DFT results

monolayer GeSe in the SnS structure, at -2% strain along the zigzag axis with the other axis held, in a form with the cell's two metals shifted opposite ways, on the polar form's lattice | r2SCAN (remark: not checked against measurements; the gap closes away from the polar form, so it's sensitive to the k-mesh) | energy difference ΔE relative to the polar phase 242.07 meV per 4-atom cell
an SnS-type monolayer of GeS, at +2% biaxial strain, in a form with the polar displacement turned along the zigzag axis, on the polar form's lattice | r2SCAN (remark: not checked against measurements) | energy difference ΔE relative to the polar phase 1024.22 meV per 4-atom cell